1. tetragonal BeB2Se4 in #82: HSE computed least direct gap 2.84 eV
2. hexagonal SnNaF3 in #186: GGA-PBEsol formation energy -2.42 eV per atom
3. orthorhombic VKTeO6 in #62: r2SCAN+rVV10 formation energy -1.91 eV per atom
4. tetragonal Rh3H8 in #139: linear response in r2SCAN electron-phonon coupling λ 0.32
5. monoclinic PdSeO4 in #15: r2SCAN+rVV10 with independent particles and HSE06's gap electronic permittivity by independent particles 3.97, Abbe number 17.6, spread of the onset of absorption between polarisations 0.06 eV, absorption coefficient at 589 nm 0.00 per μm
6. Sr3SbAs in R-3: r²SCAN magnetic moment 0.00 μB per atom
7. monoclinic Cu3KTe2 in #12: r²SCAN (remark: without LO-TO splitting) highest zone-center phonon 214 cm⁻¹
8. monoclinic LiSb3O7 in #7: r2SCAN+rVV10 volume 11.6 Å³ per atom
9. tetragonal Tl9Ba2Na in #123, wavelength: 633, thickness: 10: GGA-PBEsol yellowness b* 5, chroma C* 5, share of sunlight that a flat surface absorbs 21 %, transmittance of daylight through a film 10 nm thick 31 %, width of the hyperbolic range of photon energy 0.00 eV, contrast of the reflectance between polarisations at 633 nm 4 points
10. monoclinic Ba2CsGeS4Cl in #14: r2SCAN+rVV10 volume 29.0 Å³ per atom
11. monoclinic TaCu2LiO4 in #15, element: O: r2SCAN, with a core hole mean O 1s binding energy with a core hole 529.99 eV, range of the O 1s binding energies over the sites 0.28 eV
12. hexagonal Cd2Mg3Ba in #191, wavelength: 800, thickness: 10: PBEsol, for the best-conducting or the mean polarisation energy of the lowest plasmon for the best-conducting or the mean polarisation 8.37 eV
13. triclinic ZnLiI6Br in #1: r²SCAN static dielectric constant 9.2
14. tetragonal Cu8KSe8 in #139: r2SCAN+rVV10 width of the clear window above the lowest plasmon 0.13 eV, width of the hyperbolic range of photon energy 0.00 eV, chroma C* 46, lightness L* 43, redness a* 43, yellowness b* -16
15. rhombohedral BiTeF in #166: rev-vdW-DF2 magnetic moment 0.00 μB per atom
16. monoclinic Hf3Cl10 in #12: r2SCAN+rVV10 magnetic moment 0.00 μB per atom